Computed values

- Li2TlAsI6 in R-3: optB88-vdW bulk modulus 14 GPa
- KCu3O2 in P2: MACE-MPA-0 (machine-learned potential) formation enthalpy -0.71 eV/atom
- Cl2 Cs2 F4 Ti1 in C2/m: PBEsol (remark: without LO-TO splitting) highest phonon wavenumber at q = 0 (without LO–TO splitting) 585 1/cm
- zinc silicon nitride (ZnSiN2) in I-42d: TASK directionally averaged hole effective mass (harmonic mean) 1.180 mₑ
- BiSbIn2O6 in Pmn21: r2SCAN V/N 13.6 A^3/atom
- Au2 Se3 Si1 in Cmc21, on the lattice of Au2SiS3: HSE06+D3 computed min. direct gap 2.004 eV
- KNaS in P63/mmc: MN15-L directionally averaged hole effective mass (harmonic mean) 0.912 mₑ
- Cu5ZnAl2 in Cmmm: PBEsol V/N 12.3 A^3/atom
- Co2 Ge2 S1 Te3 in R3m: PBEsol formation enthalpy -0.10 eV/atom
- hexagonal zinc telluride in P63mc, +0.75% uniaxial strain along [11-20]: r2SCAN length of lattice vector a 4.312 Å, c-axis length 7.087 Å, volumetric mass density 5.588 g/cm³, avg. NN distance rNN 2.647 Å, smallest first-neighbour distance of zinc 2.647 Å, longest Zn bond length in the first coordination shell 2.652 Å [measured: unstrained ZnTe (F-43m): density 5.65 g/cm³; unstrained ZnTe (hexagonal high-temperature form, P63mc): a = 4.31, c = 7.09 Å (high-temperature form, above 430 C)]
- Ga1 Ti1 Zn1 in P-6m2: HSE06 V/N 15.2 A^3/atom
- CuAu2BiIn in P3m1: LDA (VWN) mean density of states in a window of roughly ±0.2 eV centred on EF 0.347 states/eV per atom